Computed values

Crystal  System  Theory  Remark  Reaction energy (electronic) [eV]  ΔG at 200 °C with each gas at 1 bar [eV]  ΔG at 300 °C with each gas at 1 bar [eV]  ΔG at 400 °C with each gas at 1 bar [eV]
reaction Ru(acac)2(CO)2(g) + 1/9 (CH3)3CNH2(g) → Ru(s) + Hacac(g) + 16/9 CH3CCH(g) + 2 CO2(g) + 1/9 HCN(g)  Hacac: acetylacetone (enol), acac: acetylacetonate  rev-vdW-DF2  this method missed its lab check, putting depositions too far uphill  3.52  0.39  -0.19  -0.78
overall ALD reaction Mo(CH2CHCHCH2)3(g) + 12 HCOOH(g) → Mo(s) + 24 CO(g) + 21 H2(g)  -  r2SCAN+rVV10//rev-vdW-DF2  this method missed its lab check, putting depositions too far uphill  31.18  4.62  0.20  -4.25